DFT results

In5As4P (P21) by HSE => computed min. direct gap 0.60 eV, computed band gap in the presence of spin-orbit coupling 0.50 eV
InGa2Sb3 (Cc), (11-1) surface by r2SCAN+rVV10 => E_surf 0.7 J/m^2
ZnMo2O4 (Pbcm) by r2SCAN+U => maximum local moment m_max 1.72 Bohr magnetons, Js 0.00 T, energy change from FM to the most stable non-FM ordering -134.4 meV per magnetic atom
Cs3PS4 (Pnma) by r²SCAN => shear modulus 6 GPa, elastic modulus 16 GPa
Ba3GeO5 (I4/mcm) by an estimate of Ce³⁺'s light (r2SCAN+U ΔSCF and a learned potential's force constants, scaled to measurement) => predicted energy of the 5d–4f luminescence of Ce³⁺ 2.45 eV
hexagonal ZnAl (No. 194) by r2SCAN+rVV10 => shear modulus 44 GPa, elastic modulus 114 GPa
K3Rh9In3Sn8 (R-3m) by r2SCAN+rVV10 => B0 40 GPa
cubic AuZnAl (No. 216), interstitial H atom by r²SCAN (remark: sensitive to the k-mesh) => interstitial hydrogen binding energy -0.91 eV
tetragonal Fe₂Al₂N (No. 115) by r²SCAN => ΔEf -0.3 eV atom⁻¹
hexagonal LuScPd (No. 189) by r²SCAN => net magnetic moment μ 0.0 μB/atom
orthorhombic Mg₆PtO₈ (No. 63), (130) face by r²SCAN => E_surf 1.5 J/m^2
hexagonal AlNb₃O₆ (No. 182), (0001) face by r²SCAN => work function φ 4.9 eV
trigonal CsPaSb₂ (No. 164) by HSE => computed min. direct gap 1.61 eV, computed band gap in the presence of spin-orbit coupling 1.12 eV
rhombohedral In₃Se₂ (No. 166), (01-15) face by r2SCAN+rVV10 => E_surf 0.4 J/m^2
hexagonal Sr₂Cu₃NbO₆ (No. 193), (21-30) face by r²SCAN => E_surf 0.7 J/m^2
yttrium hafnate pyrochlore by GGA-PBEsol => shear modulus 99 GPa, elastic modulus 250 GPa
monoclinic TaW₃Ir₄Pt₄ (No. 12), (10-1) face by r²SCAN => E_surf 2.4 J/m^2
tetragonal CaBeBCN (No. 127) by r²SCAN => cell volume per atom 11 Å³ per atom
Mg2SnO4 (P4122) by HSE => computed min. direct gap 4.86 eV
trigonal LiAlSn₂F₁₂ (No. 163) by r²SCAN => B0 32 GPa
monoclinic RhBiSb (No. 14) by rev-vdW-DF2 => net magnetic moment μ 0.0 μB/atom
trigonal Mg₆Pd₅HfBr₃₆ (No. 150) by r²SCAN => computed band-gap energy 1.4 eV
Hf3C2S (P63/mmc) by r²SCAN => ΔEf -1.4 eV atom⁻¹
Ba2Mo2O4(OH)F7 (P1) by HSE => computed min. direct gap 5.00 eV, computed band gap in the presence of spin-orbit coupling 4.99 eV